First-principles data

We ran ωB97X-D3(BJ) on gaseous TaF2Cl2⁻ (singlet, anion of: dichlorodifluorotantalum) and found that its distance between the central Ta atom and a coordinating F atom is 1.905 Å, its distance between the central Ta atom and a coordinating Cl atom is 2.370 Å, its bond angle ∠(Cl–Ta–Cl) is 180 degrees, its angle subtended at Ta by Cl and F is 90 degrees and its bond angle ∠(F–Ta–F) is 180 degrees.
When TaF5 + TiCl4 → TaClF4 + TiCl3F (gas-phase ligand exchange) is calculated with ωB97X-D3(BJ), the bond length r(Ta–F) (reactant 1, reacting bond) is 1.85 Å, the Mayer bond order (MBO) of the reactive Ta–F bond in the first reactant is 1.07, the Ta Hirshfeld charge (first reactant) is 1.04 e, the d(Ti–Cl) of the reacting bond in the second reactant is 2.16 Å, the Mayer bond order in reactant 2 of the Ti–Cl bond involved in the reaction is 1.20 and the Ti Hirshfeld charge (reactant 2) is 0.42 e.
When the insertion TaF5(g) + SiH2(g) → Ta(SiH2F)F4(g) is calculated with ωB97X-D3(BJ), the bond length r(Ta–F) (reactant 1, reacting bond) is 1.85 Å, the Mayer bond order (MBO) of the reactive Ta–F bond in the first reactant is 1.07 and the Ta Hirshfeld charge (first reactant) is 1.04 e.
When the entrance-channel complex of the gas-phase TaF5 + HCl → TaClF4 + HF protolysis (in the singlet electronic state) is calculated with ωB97X-D3(BJ), the Ta-F bond length (bond that breaks during the reaction) is 1.89 Å, the Mayer bond order (MBO) of the Ta–F bond cleaved during the reaction is 0.99, the H-Cl bond length (bond that breaks during the reaction) is 1.29 Å, the Mayer bond order (MBO) of the H–Cl bond cleaved during the reaction is 0.94, the distance between the Ta and Cl atoms that become bonded in the reaction is 2.79 Å and the Mayer bond index of the Ta-Cl bond that the reaction creates is 0.30.
We ran ωB97X-D3(BJ) on TaF5 + BH3 → TaHF4 + BH2F (gas-phase ligand exchange) and found that its bond length r(Ta–F) (reactant 1, reacting bond) is 1.85 Å, its Mayer bond order (MBO) of the reactive Ta–F bond in the first reactant is 1.07, its Ta Hirshfeld charge (first reactant) is 1.04 e, its d(B–H) of the reacting bond in the second reactant is 1.20 Å, its Mayer bond order in reactant 2 of the B–H bond involved in the reaction is 0.98 and its B Hirshfeld charge (reactant 2) is 0.18 e.